Computed values

CuO2 [Cmcm] by rev-vdW-DF2 -> density of states within about 0.2 eV of the Fermi level 1.002 states/eV per atom
BiTe [Fm-3m], -1.5% biaxial strain in the (001) plane by PBEsol+SOC -> density of states within about 0.2 eV of the Fermi level 0.559 states/eV per atom, mean Fermi velocity 10.72 10⁵ m/s
δ-SnAu, -1.5% uniaxial strain along [0001] by PBEsol+D3(BJ)+SOC -> density of states within about 0.2 eV of the Fermi level 0.341 states/eV per atom, mean Fermi velocity 10.80 10⁵ m/s
GaBiS [R-3m] by r2SCAN+rVV10 -> density of states within about 0.2 eV of the Fermi level 0.262 states/eV per atom
SnB2MoO6 [R-3] by r2SCAN -> density of states within about 0.2 eV of the Fermi level 0.279 states/eV per atom, spin polarisation near the Fermi level 100 %, largest spin moment on one atom 1.795 μB
Sn2CuAuPd4 [Pmmm] by SOGGA11 -> density of states within about 0.2 eV of the Fermi level 0.599 states/eV per atom
AgRbBr3 [I4/m], +3% uniaxial strain along [100] by HSE06 -> density of states within about 0.2 eV of the Fermi level 0.158 states/eV per atom
GaPu [Pm-3m] by r2SCAN+SOC -> density of states within about 0.2 eV of the Fermi level 2.315 states/eV per atom, largest spin moment on one atom 5.081 μB, largest orbital moment on one atom, in size 1.489 μB
CrPd6Au2 [C2/m] by WC (remark: not the ground state) -> density of states within about 0.2 eV of the Fermi level 1.227 states/eV per atom, spin polarisation near the Fermi level 44.16 %, largest spin moment on one atom 3.079 μB
Au2Ag6Bi [Immm], at 1.5 GPa by HSE06 (remark: doubtful: the k-mesh, or the interpolation on it, may be too coarse) -> density of states within about 0.2 eV of the Fermi level 0.214 states/eV per atom
Sc4PdPt2Ga [R-3m], +0.75% uniaxial strain along [0001] by PBEsol -> density of states within about 0.2 eV of the Fermi level 0.612 states/eV per atom, energy relative to the unstrained cell 0.440 meV/atom, uniaxial stress, positive in tension 1.121 GPa
VCa2O4 [I4/mmm], on the lattice of Sr2VO4 by r2SCAN -> density of states within about 0.2 eV of the Fermi level 0.265 states/eV per atom, spin polarisation near the Fermi level 99.28 %, largest spin moment on one atom 1.011 μB